First-principles data

r2SCAN+rVV10 gives K3BP2 (space group C2/c) a hole eff. mass (12° from [101̄]) of 1.1 m0, a hole effective mass along b of 1.9 m0 and a hole eff. mass (13° from [101]) of 2.4 m0. r2SCAN+U gives cobalt pyroarsenate (Co₂As₂O₇) (space group P1, no. 1) a hole eff. mass (9° from [011]) of 26 m0. r2SCAN gives Sr₆Au(CN₂)₂N₃ (space group P2₁2₁2, no. 18) a hole mass parallel to the c-axis of 3.3 m0 and an effective hole mass parallel to a of 25 m0. r2SCAN+U gives InGeWO₆ (space group P4₂nm, no. 102) a m* of holes parallel to the (001) plane of 3.5 m0 and a hole mass parallel to the c-axis of 6.7 m0. r2SCAN gives BiInSnO6 (space group P42nm) a m* of holes parallel to the (001) plane of 1.6 m0 and a hole mass parallel to the c-axis of 2.1 m0. r2SCAN+U gives CuMg₃₀MnO₃₂ (space group P4/mmm, no. 123) a m* of holes parallel to the (001) plane of 24 m0. r2SCAN+rVV10 gives CH₄O₂N₂ (space group P2₁2₁2₁, no. 19) a hole mass parallel to the c-axis of 3.1 m0, an effective hole mass parallel to a of 3.7 m0 and a hole effective mass along b of 12 m0. r2SCAN+rVV10 predicts that Cs₂NpBr₄F₂ (space group C2/m, no. 12) has a hole effective mass along b of 11 m0, a valence-band hole effective mass at an angle of 4° to the reciprocal axis c* of 15 m0 and a m* of holes at 4° from the a-axis of 31 m0. r2SCAN+rVV10 predicts that C₂H₉Ag₂N₂S₃Sb (space group Pc, no. 7) has a hole effective mass mh* at 8° from the (100) normal of 2.1 m0 and an effective mass of holes at 8° to the c-axis of 4.6 m0. r2SCAN+rVV10 gives Rb5H4At (space group C2/m) an effective hole mass parallel to a of 1.7 m0, a hole effective mass along b of 2.8 m0 and an effective mass of holes along c* of 19 m0. r2SCAN predicts that RbBaPaO₄ (space group I4mm, no. 107) has a m* of holes parallel to the (001) plane of 6.7 m0 and a hole mass parallel to the c-axis of 2.5 m0. r2SCAN+rVV10 predicts that Sr₂GaSiP (space group P2₁/m, no. 11) has a hole effective mass along b of 0.11 m0, a valence-band hole effective mass at an angle of 5° to the reciprocal axis c* of 0.76 m0 and a m* of holes at 5° from the a-axis of 1.5 m0. r2SCAN+rVV10 gives Y₂CI₂ (space group P3̄m1, no. 164) a m* of holes parallel to the (001) plane of 0.59 m0 and a hole mass parallel to the c-axis of 3.6 m0. r2SCAN predicts that BaMgB2O5 (space group C2) has a hole eff. mass (2° from [101̄]) of 2.2 m0, a hole effective mass along b of 2.4 m0 and a hole eff. mass (24° from [101]) of 27 m0. r2SCAN predicts that BaPtF6 (space group R-3m) has a m* of holes parallel to the (001) plane of 8.1 m0 and a hole mass parallel to the c-axis of 17 m0. r2SCAN+rVV10 gives Cs₃Rb₂H₅ (space group C2/m, no. 12) a m* of holes at 9° from the a-axis of 0.95 m0, a valence-band hole effective mass at an angle of 9° to the reciprocal axis c* of 2.6 m0 and a hole effective mass along b of 11 m0. r2SCAN+rVV10 predicts that Rb2CoCrSe4 (space group Fddd) has an effective hole mass parallel to a of 1.1 m0 and a hole effective mass along b of 20 m0. r2SCAN predicts that RaSr₂OsO₆(O₂) (space group P2/m, no. 10) has a m* of holes at 18° from the a-axis of 3.9 m0, a hole effective mass along b of 4.8 m0 and a valence-band hole effective mass at an angle of 18° to the reciprocal axis c* of 6.2 m0. r2SCAN+rVV10 gives C₂₁H₁₄O₂Se (space group P1, no. 1) a m* of holes at 7° from the a-axis of 5.8 m0, a hole eff. mass (8° from [011̄]) of 24 m0 and a hole eff. mass (10° from [111]) of 27 m0. r2SCAN+U+rVV10 gives Rb2VBr2Cl4 (space group I4/mmm) a m* of holes parallel to the (001) plane of 3.3 m0 and a hole mass parallel to the c-axis of 2.5 m0. r2SCAN+U+rVV10 gives K₂CaMnI₆ (space group R3̄, no. 148) a m* of holes parallel to the (001) plane of 4.5 m0 and a hole mass parallel to the c-axis of 1.4 m0. r2SCAN predicts that SnP4O12 (space group C2/c) has a hole effective mass along b of 7.0 m0 and a hole eff. mass (14° from [101]) of 18 m0. r2SCAN predicts that K₂Na₂F₅ (space group C2/m, no. 12) has a valence-band hole effective mass at an angle of 15° to the reciprocal axis c* of 47 m0. r2SCAN gives lanthanum tantalum oxynitride (LaTaON₂) (space group P2₁/c, no. 14) a hole mass parallel to the c-axis of 1.8 m0, an effective hole mass parallel to a of 2.4 m0 and a hole effective mass along b of 2.6 m0. r2SCAN gives NaGaS₃ (space group P2₁, no. 4) a m* of holes at 6° from the a-axis of 0.47 m0, a hole effective mass along b of 2.3 m0 and a valence-band hole effective mass at an angle of 6° to the reciprocal axis c* of 3.6 m0. r2SCAN predicts that BaPd(PO₄)₂ (space group R3̄, no. 148) has a m* of holes parallel to the (001) plane of 8.2 m0 and a hole mass parallel to the c-axis of 16 m0. r2SCAN predicts that Ca₃UP₄ (space group P2/c, no. 13) has a hole effective mass mh* at 2° from the (100) normal of 2.3 m0, an effective mass of holes at 2° to the c-axis of 4.6 m0 and a hole effective mass along b of 6.7 m0. r2SCAN+U gives NiMn₃Cr₂(PO₄)₆ (space group P1, no. 1) a hole eff. mass (5° from [111̄]) of 2.0 m0, a hole eff. mass (7° from [11̄1̄]) of 3.9 m0 and a hole eff. mass (8° from [11̄1]) of 6.0 m0. r2SCAN+rVV10 predicts that CsK2LaCl6 (space group R3) has a m* of holes parallel to the (001) plane of 18 m0 and a hole mass parallel to the c-axis of 26 m0. r2SCAN gives CaLaPH₂ (space group Cmcm, no. 63) a hole mass parallel to the c-axis of 0.15 m0, a hole effective mass along b of 0.76 m0 and an effective hole mass parallel to a of 0.86 m0. r2SCAN predicts that Zn₂Sn₃O₈ (space group P6₃mc, no. 186) has a m* of holes parallel to the (001) plane of 12 m0 and a hole mass parallel to the c-axis of 5.7 m0. r2SCAN predicts that Rb₂PbU₃O₁₂ (space group R3̄m, no. 166) has a m* of holes parallel to the (001) plane of 6.1 m0 and a hole mass parallel to the c-axis of 1.1 m0.